Calculated properties

compound  space group  functional  remark  maximum zone-center phonon frequency (no LO-TO splitting) [1/cm]
Au₂SO₃  P2₁/c  SevenNet-0 (machine-learned potential)  doubtful: it relaxed to a cell whose proportions differ from the given one's by over 8%; without LO-TO splitting  888